compound	system	theory	remark	result
hydroxylated hexagonal La₂O₃(0001) surface at a coverage of 10.0 OH nm⁻²	F atom (bonded to La of the surface; accepting 3 H bonds from O) of reacted F2 (split into 2 × F (on La)), adsorbate coverage of 0.83 per nm²	r2SCAN on r2SCAN+rVV10 geometries	one of several forms of this termination; the surface is metastable, as it has a lower form; other products may be lower	F Bader charge (ground state) -0.81 e
fluorinated monoclinic HfO2(001), with 7.6 bridging F per nm²	F atom (bonded to Hf of the surface; F-surface Hf 2.01 Å) of reacted NF3 (split into NO (with O from the slab, with no bond to the surface) and 3 × F (on Hf)), coverage 0.95 per nm²	r2SCAN on r2SCAN+rVV10 geometries	one of several forms of this termination; the surface is metastable, as it has a lower form; other products may be lower	F Bader charge (ground state) -0.67 e; QTAIM charge of F in the presence of the core hole, including the hole's charge 0.01 e; change in adsorbate Bader electron population from the ground state to the core-hole state (overestimates electron transfer) 0.33